First-principles data

Sr4Zn3F14 in P-62m, No. 189 by DFT-HSE06 => computed energy gap 7.41 eV
Ti3NbO8 in Cmc21, No. 36 by DFT-HSE06 => computed energy gap 0.96 eV
MnCPH6Cl3 in P1, No. 1 by r²SCAN+rVV10 => computed energy gap 3.46 eV
Sr3LaTa3O12 in R3m, No. 160 by DFT-HSE06 => computed energy gap 4.79 eV
BaPdF5 in P-1 by DFT-HSE06 => computed energy gap 2.38 eV
BaLa5Te6 in C2/m, No. 12 by r²SCAN+rVV10 => computed energy gap 0.00 eV
Pd5Cu6Au in Cmmm, No. 65 by DFT-r2SCAN => computed energy gap 0.00 eV
GdCmV2O8 in I-4m2 by DFT-HSE06 => computed energy gap 4.12 eV